Simulation summary

According to r2SCAN, Sr2GaNbO6 in I4/m (remark: doubtful) has an orientationally averaged effective hole mass (harmonic average) of 1.422 mₑ.